DFT results

BiSbSe3, sheet by PBEsol+D3 → IP 5.51 eV
(110) orthorhombic PbSn$_{2}$S$_{2}$Se surface (Cmc2$_{1}$, #36), 11.3 Å thin film by DFT (LDA) (remark: doubtful: the cell's symmetry or starting geometry may have kept it from a lower structure) → IP 4.93 eV
GaAl2PSb2 (Imm2), (100) surface, 6.3 Å film by DFT-r2SCAN → IP 5.34 eV
(100) tetragonal MgAg$_{2}$GeS$_{4}$ surface (I$\bar{4}$, #82), 8.5 Å thin film by DFT (LDA) → IP 6.20 eV
monoclinic HfSn$_{2}$S$_{2}$Se$_{4}$ (C2/m, #12), two-dimensional structure, 2L by DFT (LDA) → IP 5.96 eV
(110) orthorhombic MgCdTe$_{2}$ surface (Pmc2$_{1}$, #26), 7.9 Å thin film by DFT-PBEsol → IP 5.59 eV
(001) cubic titanium(IV) selenide surface (Fd$\bar{3}$m, #227), 7.5 Å thin film by DFT-r2SCAN → IP 5.57 eV
ZrP$_{2}$O$_{6}$F$_{2}$, neutral vacancy on the F sublattice in a sheet, calculated in a cell of 33 atoms by HISS (remark: doubtful) → IP 7.90 eV
(100) orthorhombic In$_{2}$TiO$_{3}$ surface (Pnma, #62), 17.9 Å thin film by DFT-HSE06 → IP 4.76 eV
(001) monoclinic RbBS$_{3}$ surface (P2$_{1}$/c, #14), 11.2 Å thin film by DFT-PBEsol → IP 4.87 eV
rhombohedral indium(II) telluride (R$\bar{3}$m, #166), two-dimensional structure, 3L by DFT (LDA) → IP 4.88 eV
(110) tetragonal Ag$_{2}$SiAs$_{2}$ surface (I$\bar{4}$2d, #122), 14.4 Å thin film by DFT-PBEsol → IP 4.87 eV